With r²SCAN, we obtain for KTeF₅ (space group Pbcm) an ε_elec from r2SCAN of 2.11.

With r²SCAN, we obtain for K₂CuVSe₄ (space group Fddd) an ε_elec from r2SCAN of 5.73.

With r²SCAN, we obtain for Na₂CdCl₄ (space group Pbam) an ε_elec from r2SCAN of 2.80.

With r²SCAN, we obtain for ilmenite-type LiTaO₃ (space group R3̄) an ε_elec from r2SCAN of 3.87. Experiment gives LiTaO3 (R3c) an electronic permittivity of 4.5 (single crystal, in the basal plane, 300 K, infrared reflectivity fit).

With r²SCAN, we obtain for CuTcO4 (space group P-43m) an ε_elec from r2SCAN of 8.00.

Calculations on Cd₃Br₂ (space group P3̄m1) with r²SCAN yield an ε_elec from r2SCAN of 6.18.

Calculations on SrPbF₄ (space group P4/nmm) with r²SCAN yield an ε_elec from r2SCAN of 2.67.

Calculations on Sr₂TiGeO₆ (space group Fm3̄m) with r²SCAN yield an ε_elec from r2SCAN of 4.73.